First-principles data

| crystal | symmetry | case | theory | remark | result |
|---|---|---|---|---|---|
| brownmillerite Sr₂In₂O₅ | - | -3% uniaxial strain along [001] | DFT-PBE | - | distance from oxygen to the furthest atom in its first coordination sphere 2.135 Å; ⟨ε⊥⟩ 0.868 % |
| Mo₂O₃S₃ | C2/m | at 2.5 GPa | DFT-PBEsol | - | distance from oxygen to the furthest atom in its first coordination sphere 1.877 Å; (V − V0)/V0 -1.733 % |
| Sr2LaNbO6 | Pmm2 | - | DFT-PBEsol | - | distance from oxygen to the furthest atom in its first coordination sphere 2.359 Å |
| Ta₃VO₁₀ | Pm | at 8 GPa | DFT-PBEsol | - | distance from oxygen to the furthest atom in its first coordination sphere 2.146 Å; (V − V0)/V0 -4.190 % |
| MgSiO3 | C2/m | +1.5% uniaxial strain along [010] | DFT-PBE | - | distance from oxygen to the furthest atom in its first coordination sphere 1.726 Å; ⟨ε⊥⟩ -0.437 % |
| Ge₂N₂O | Cmc2₁ | - | DFT-PBE | - | distance from oxygen to the furthest atom in its first coordination sphere 1.793 Å |
| ferroelectric orthorhombic HfO₂ | - | - | DFT-PBEsol | - | distance from oxygen to the furthest atom in its first coordination sphere 2.214 Å |
| Pb2TiSnO6 | Pmm2 | - | DFT-PBEsol | - | distance from oxygen to the furthest atom in its first coordination sphere 2.140 Å |
| ordered Sn₀.₅Si₀.₅O₂ | P2₁ | -0.75% uniaxial strain along [001] | DFT-PBEsol | - | distance from oxygen to the furthest atom in its first coordination sphere 1.643 Å |
| Hf3ZrO8 | C2/m | -2% biaxial strain in the (001) plane | DFT (LDA) | - | distance from oxygen to the furthest atom in its first coordination sphere 2.070 Å; strain perpendicular to the (001) plane 2.584 % |
| NiWO4 | P2/c | +1% uniaxial strain along [100] | DFT-r2SCAN | not the ground state | distance from oxygen to the furthest atom in its first coordination sphere 2.120 Å; ⟨ε⊥⟩ -0.294 % |
| In₂GeSiO₇ | Cm | -2.4% biaxial strain in the (010) plane | DFT-PBE | - | distance from oxygen to the furthest atom in its first coordination sphere 1.774 Å; strain perpendicular to the (010) plane 2.736 % |
| Na₂PtO₂ | Immm | +1.5% uniaxial strain along [001] | DFT-PBE | - | distance from oxygen to the furthest atom in its first coordination sphere 2.071 Å; ⟨ε⊥⟩ -0.314 % |
| Cs2PbO3 | Cmc21 | - | DFT-PBE | - | distance from oxygen to the furthest atom in its first coordination sphere 2.226 Å |
| BiTaO₄ | Cmc2₁ | +1.5% uniaxial strain along [100] | DFT-PBE | - | distance from oxygen to the furthest atom in its first coordination sphere 2.414 Å; ⟨ε⊥⟩ -0.605 % |
| WMoO6 | P21 | +3% uniaxial strain along [100] | DFT-PBEsol | - | distance from oxygen to the furthest atom in its first coordination sphere 1.998 Å; ⟨ε⊥⟩ -0.998 % |
| NaAuH2O2 | Pm | - | DFT-PBEsol | - | distance from oxygen to the furthest atom in its first coordination sphere 0.989 Å |
| ScTaO4 | Cmmm | -2.4% biaxial strain in the (001) plane | DFT-PBE | - | distance from oxygen to the furthest atom in its first coordination sphere 2.120 Å; strain perpendicular to the (001) plane 1.494 % |
| orthorhombic CrVO4 | Cmcm | +0.8% biaxial strain in the (010) plane | DFT-PBEsol | not the ground state | distance from oxygen to the furthest atom in its first coordination sphere 1.990 Å; strain perpendicular to the (010) plane -0.803 % |
| K₂Mn₂O₃ | P2₁/c | -0.75% biaxial strain in the (100) plane | DFT-PBE | - | distance from oxygen to the furthest atom in its first coordination sphere 2.145 Å; strain perpendicular to the (100) plane 0.796 % |
| WNbO₄ | Cmmm | - | DFT-PBEsol | - | distance from oxygen to the furthest atom in its first coordination sphere 2.062 Å |
| KNaBi₂Hf₄O₁₂ | Pmm2 | -0.5% biaxial strain in the (100) plane | DFT-PBEsol | - | distance from oxygen to the furthest atom in its first coordination sphere 2.187 Å; strain perpendicular to the (100) plane 0.403 % |
| TaNbO5 | P2/m | +1.2% biaxial strain in the (001) plane | DFT-r2SCAN | - | distance from oxygen to the furthest atom in its first coordination sphere 1.930 Å; strain perpendicular to the (001) plane 0.065 % |
| Zr₃N₂O₃ | Cmcm | -1.2% biaxial strain in the (001) plane | DFT-PBE | - | distance from oxygen to the furthest atom in its first coordination sphere 2.348 Å; strain perpendicular to the (001) plane 0.872 % |
| CuO | Cmce | +2.4% biaxial strain in the (001) plane | r2SCAN+rVV10 | - | distance from oxygen to the furthest atom in its first coordination sphere 2.007 Å |
| ZnIn₂O₄ | Pnma | -2.4% uniaxial strain along [100] | DFT-PBEsol | - | distance from oxygen to the furthest atom in its first coordination sphere 2.257 Å; ⟨ε⊥⟩ 1.092 % |
| Sc₂GaAlO₆ | Cm | -1.5% uniaxial strain along [100] | DFT-PBEsol | - | distance from oxygen to the furthest atom in its first coordination sphere 2.245 Å; ⟨ε⊥⟩ 0.241 % |
| ScLuTa₂O₈ | P2 | +3% uniaxial strain along [001] | DFT-PBE | - | distance from oxygen to the furthest atom in its first coordination sphere 2.284 Å; ⟨ε⊥⟩ -0.898 % |
| Ta₂O₅ | Cmmm | +0.75% biaxial strain in the (001) plane | DFT-PBE | - | distance from oxygen to the furthest atom in its first coordination sphere 2.245 Å; strain perpendicular to the (001) plane -0.082 % |
| ZrHfSiO₆ | P2 | at 0.5 GPa | DFT-PBEsol | - | distance from oxygen to the furthest atom in its first coordination sphere 1.945 Å; (V − V0)/V0 -0.603 % |
| CdSnGe₂O₇ | C2 | -2% uniaxial strain along [100] | DFT-r2SCAN | - | distance from oxygen to the furthest atom in its first coordination sphere 1.766 Å; ⟨ε⊥⟩ 0.744 % |
| ScPb₂NbO₆ | Pmm2 | -2% biaxial strain in the (010) plane | DFT-PBEsol | - | distance from oxygen to the furthest atom in its first coordination sphere 2.171 Å; strain perpendicular to the (010) plane 1.407 % |